Simulation summary

## AlAuHf (space group P-6m2, No. 187), neutral aluminum vacancy defect (VAl), 36-atom host supercell, chemical potentials taken from the elemental phases
MACE-MPA-0 (machine-learned potential) results
E<sub>f</sub>: 2.0 eV